{"compound": "YScInN3", "space_group": "I4mm", "method": "PBE", "lattice constant a [Å]": 3.345, "lattice constant c [Å]": 14.18, "density [g/cm³]": 6.084, "mean distance to the nearest neighbour [Å]": 2.275, "shortest distance between two atoms [Å]": 2.227}
{"compound": "bulk Janus 3R-MoSSe", "system": "substitutional Cl on the Se site, dopant: Cl, 25%", "method": "PBE+D3(BJ)", "lattice constant a [Å]": 3.187, "lattice constant c [Å]": 18.46, "mean distance from the doped site to its 3 nearest neighbours [Å]": 2.495, "change in volume per atom [%]": -1.426}
{"compound": "Cs2PtH6", "space_group": "Fm-3m", "system": "Fe substituting for Pt, 1 in 4", "method": "PBEsol", "lattice constant a [Å]": 8.827, "mean distance from the doped site to its 6 nearest neighbours [Å]": 1.598, "change in volume per atom [%]": -0.765}
{"compound": "ZrSiC2", "space_group": "P3m1", "system": "Sc substituting for Zr (site 1 of 2), 1 in 8", "method": "PBE", "lattice constant a [Å]": 3.331, "lattice constant c [Å]": 11.15, "mean distance from the doped site to its 4 nearest neighbours [Å]": 2.173, "change in volume per atom [%]": -0.497}